{"compound": "beta-Ba3Ge4", "method": "r2SCAN shifted to the HSE06 gap", "long-wavelength refractive index": 4.12, "optical dielectric constant": 17.0, "optical constant n at 589 nm": 3.48, "long-wavelength birefringence": 0.003, "birefringence at a wavelength of 589 nm": 0.617, "direct optical absorption onset E_onset at 1 μm⁻¹ [eV]": 0.54}